{"compound": "ordered MgS0.5Se0.5", "space_group": "Pmmn", "system": "(010) face, 10.6 Å thick", "method": "DFT-PBEsol", "calculated electronic band gap [eV]": 2.05}